Compound, System, Functional, S–H separation for the bond that undergoes scission in the reaction [Å], Bond order (Mayer) of the S–H bond broken on going from reactants to products, r(Ru–S) for the bond made in the reaction [Å], Ru–S Mayer BO (bond made in the reaction), r(Ru–H) for the bond made in the reaction [Å], Ru–H Mayer BO (bond made in the reaction)
pre-reaction complex of the gas-phase oxidative addition Ru(CO)4 + H2S → RuH(SH)(CO)4, singlet, ωB97X-D3(BJ), 1.34, 0.95, 2.43, 0.65, 3.13, 0.00